Simulation summary

At the DD-r2SCAN level, Y on Ge's site in diamond-cubic Ge (space group Fd-3m) (in its lowest form at each charge) shows a lowest principal value of the force dipole tensor at defect charge q = -1, Fermi level at the top of the valence band (positive when it dilates the crystal) of 0.6 eV, an intermediate principal component of the defect elastic dipole in charge state -1, Fermi energy at the valence-band maximum, positive for a defect that expands the host of 7.8 eV and a P1 in the -1 charge state for EF = Ev (elastic dipole principal values ordered P1 ≥ P2 ≥ P3, positive for dilatation of the crystal) of 7.8 eV.